Calculated properties

surface-bound Al(N(CH3)3) on IrAl (110), Al/Ir-terminated by rev-vdW-DF2 => shortest bond from adsorbate Al to surface Ir 2.37 Å, shortest bond from adsorbate Al to surface Al 2.83 Å, Al-N bond length within the adsorbate 2.03 Å, C-N bond length within the adsorbate 1.49 Å